## the aqueous equilibrium [TaF(OH)5]⁻ ⇌ [TaOF(OH)4]²⁻ + H⁺
DLPNO-CCSD(T)/CBS//B3LYP-D4 plus ωB97M-V/SMD solvation with no outer waters and a literature proton hydration energy results
remark: the same calculation in ωB97M-V/SMD missed its lab check; the method's mean absolute error on like measurements is 4.4 log units
pKa (25 °C): 10.8

## amorphous phase of InGaZnO₄ (270 K/ps quench), O atom (bonded to 3 In and 1 Zn; 3.85 Å from the defect) at an O vacancy holding one H (charge +1; as H on metal; the missing O was bonded to 1 In and 3 Zn; nearest metals Zn at 1.9 Å, Zn at 2.3 Å, In at 2.6 Å, Zn at 2.9 Å and Ga at 3.2 Å)
r2SCAN results
remark: such values missed their lab check; a learned potential made the glass; includes a lasting rearrangement of the glass
C_Q (e²qQ/h) of ¹⁷O: 1.54 MHz
EFG tensor asymmetry: 0.38

## H-terminated Si(111) (one H per surface Si atom), etch step (*Si)SiBr3 + H2O(g) → *SiH + SiBr3(OH)(g) (H2O breaking the last Si-Si back bond), 1.15 nm² supercell
r2SCAN+rVV10 results
remark: this method missed its lab check on barriers
E_act (adsorbed reactants → TS): 1.81 eV
ΔE‡ measured from the separated reactants: 1.59 eV
Ea,rev (from adsorbed products): 2.50 eV
effective barrier (largest energy rise from an earlier to a later state along the pathway, including desorption): 1.81 eV

## amorphous Al2O3 with 7.2 OH per nm², bis(ethylbenzene)molybdenum adsorbed on a full inhibitor layer of bis(dimethylamino)dimethylsilane (bound by SiMe2(NMe2)2 + H* → SiC4H12N* + C2H7N; 1.8 per nm²), 1.11 nm² cell
r2SCAN+rVV10 results
remark: not checked against measurements; crowded by its periodic images; one patch of a glass that a learned potential made; the slab has a lower form
energy change on adsorption of the intact molecule (negative if bound): -0.83 eV

## gallium zinc oxide (amorphous, 5 Ga per 1 Zn), O atom (bonded to 2 Ga and 1 Zn at 1.85 to 1.91 Å), no defects, quench #2
r2SCAN with semicore states results
remark: such values missed their lab check; a learned potential made the glass
C_Q (e²qQ/h) of ¹⁷O: 5.54 MHz

## carbon interstitial in the subsurface region of NbSi₂(101̄2) (Si-terminated), C coverage of 1.0 atoms/nm², most favorable site at most 2.15 Å beneath the surface
BEEF-vdW on rescaled rev-vdW-DF2 geometries results
remark: the same calculation in rev-vdW-DF2 missed its lab check on pure metals; a host atom moved far off its site
absorption energy (μ_C = E(CH₄) − 2 E(H₂), gas-phase references, exothermic negative): 2.46 eV
energy difference ΔE with respect to C at the surface adsorption site: 0.58 eV

## uncovered (0001) face of ruthenium, Si atom (in Cl2Si; bonded to 2 Cl, and to 3 Ru of the surface) of reacted SiHCl3 (split into Cl2Si (on Ru), H (on Ru) and Cl (on Ru)), surface concentration Γ = 0.99 nm⁻²
r2SCAN+rVV10 results
remark: other products may be lower
d_min(Si–Cl): 2.06 Å
Si-Cl bond length (max): 2.21 Å
closest Si–Ru contact distance to the surface: 2.31 Å
length of the longest bond from silicon to surface ruthenium: 2.91 Å
z coordinate relative to the highest non-hydrogen atom of the slab without adsorbate: 1.9 Å

## zinc-blende aluminum arsenide in F4̄3m, No. 216, point defect Sb_Al, q = +2, defect density 1×10²⁰ cm⁻³, without phonon-carrier scattering
PBEsol (partly with r2SCAN force constants) + T-matrix and Boltzmann transport results
remark: the same calculation in r2SCAN missed its lab check on dopants that give free carriers; the defect's scattering is probably a little low; from a small supercell, whose images affect the defect strongly
phonon thermal conductivity at 300 K with mean free paths limited to 20 nm by boundary scattering: 6.02 W/m-K
phonon thermal conductivity at 300 K with mean free paths limited to 100 nm by boundary scattering: 11.9 W/m-K
phonon thermal conductivity at 300 K with mean free paths limited to 1000 nm by boundary scattering: 20.1 W/m-K

## SrO/BaO superlattice (rock salt, (110) orientation), repeating sequence of 2 then 2 cation planes, unstressed cell
HSE06 on r2SCAN+rVV10 geometries results
remark: not checked against measurements
energy relative to 0.5 rock-salt SrO + 0.5 rock-salt BaO: 44.4 meV per formula unit

## electron-attachment-induced fragmentation of vapor-phase MoSCl into MoS⁻ and neutral Cl
ωB97M-V//ωB97X-D3(BJ) results
remark: not checked against measurements
thermodynamic energy threshold E_thr at 0 K: 2.90 eV

## indium zinc oxide (amorphous, 1 In per 3 Zn), O atom (bonded to 1 In and 3 Zn; to 1 In and 2 Zn without the defect; 3.38 Å from the defect) at an O vacancy (charge 0; the missing O was bonded to 1 In and 3 Zn; nearest metals Zn at 1.8 Å, Zn at 1.8 Å, Zn at 1.8 Å, In at 2.2 Å and Zn at 3.1 Å)
r2SCAN results
remark: not checked against measurements; a learned potential made the glass; includes a lasting rearrangement of the glass; with the core hole its sign may differ
initial-state ΔBE(O 1s) vs. the O mean in the defect-free film: -0.49 eV
O 1s binding energy shift in the initial-state approximation, relative to the same atom without the defect: 0.04 eV

## gaseous AsH2(NEt2), name: (diethylamino)arsine
binary-encounter-Bethe (BEB) theory on Hartree-Fock orbitals with an ωB97M-V threshold results
remark: not checked against measurements
electron-impact total ionization cross section (TICS) at 10 eV: 0.343 Å²
electron-impact total ionization cross section (TICS) at 12 eV: 1.05 Å²
electron-impact total ionization cross section (TICS) at 15 eV: 2.65 Å²
electron-impact total ionization cross section (TICS) at 20 eV: 6.46 Å²
electron-impact total ionization cross section (TICS) at 30 eV: 12.1 Å²
electron-impact total ionization cross section (TICS) at 50 eV: 16.7 Å²

## α-cristobalite SiO₂(101) with 4.9 single Si-OH groups per nm², reaction O-HfCl3* + N2H4 → O-HfCl2(NHNH2)* + HCl (co-reactant's ligand exchange; following O-H* + HfCl4 → O-HfCl3* + HCl; the grafted Hf is bonded to one O and one OH of the surface), surface cell area 1.63 nm²
transition-state theory on r2SCAN+rVV10 results
remark: this method missed its lab check on barriers; the products lie above the transition state; the saddle may be that of another motion
log10 of the reaction rate per free site in s⁻¹ from the gas at 1 Torr and 300 °C: 0.2
log10 of the reaction rate per free site in s⁻¹ from the gas at 1 Torr and 400 °C: 0.4
lg(k/s⁻¹), adsorbed state → TS, at 100 °C: -6.8
lg(k/s⁻¹), adsorbed state → TS, at 200 °C: -2.4
lg(k/s⁻¹), adsorbed state → TS, at 300 °C: 0.4
lg(k/s⁻¹), adsorbed state → TS, at 400 °C: 2.4

## wurtzite GaN with Y on 25% of the cation sites, stress-free, one quasi-random Ga36Y12N48 cell, uniform polarization reversal through the layered hexagonal structure
r2SCAN+rVV10 results
spontaneous polarisation along c, taken as half the switched charge: 113.0 μC/cm²
mean anion displacement relative to the cations: 1.197 Å
effective charge per anion over the polarisation reversal path: -3.00 e

## Ti(CH₃CH(CH₂)CH₃)Cl₃ adsorbed on Al₃Ti(110) terminated by a layer of Al atoms
rev-vdW-DF2 results
minimum Ti(ads)-Ti(surf) bond distance: 2.74 Å
shortest Ti-Al distance (adsorbate Ti, surface Al): 2.77 Å
shortest C-Al distance (adsorbate C, surface Al): 2.15 Å
shortest Cl-Al distance (adsorbate Cl, surface Al): 2.33 Å
d_Ti–C of the adsorbed species: 2.42 Å
d_Ti–H of the adsorbed species: 2.14 Å

## wurtzite BeO in P63mc, Ta on Be's site
HSE06 results
remark: not converged with the cell's size; spin-orbit coupling matters here, and is left out; less sure for a partly filled d or f shell; the host's gap may be too narrow
charge-state transition level (3-/-) referenced to the VBM: 7.99 eV
charge-state transition level (3-/-) under the CBM: 1.57 eV
charge-state transition level (4-/3-) referenced to the VBM: 9.11 eV
charge-state transition level (4-/3-) under the CBM: 0.45 eV